Simulation summary

* ScInBiO2 in I4mm, biaxially strained by +1.2% in the (001) plane: HSE06 volume per atom 18.6 Å3/atom